MnP-type iridium monosilicide (100) (space group Pnma), slab thickness = 11.1 Å by GGA-PBE -> density of states within about 0.2 eV of the Fermi level 0.598 states/eV per atom
tetragonal diplatinum silicide (100), slab thickness = 5.9 Å by GGA-PBE -> density of states within about 0.2 eV of the Fermi level 0.366 states/eV per atom
monoclinic Li₄Mg intermetallic (space group C2/m), (100) surface plane, slab thickness = 13.7 Å by GGA-PBEsol -> density of states within about 0.2 eV of the Fermi level 0.540 states/eV per atom
Mo₂Fe intermetallic, thin film exposing the (001) face, film thickness ~13 Å, {110}-oriented with respect to the parent cubic axes, W in place of the outermost Mo by GGA-PBEsol -> density of states within about 0.2 eV of the Fermi level 0.875 states/eV per atom, spin polarisation near the Fermi level 5.39 %, largest spin moment on one atom 2.128 μB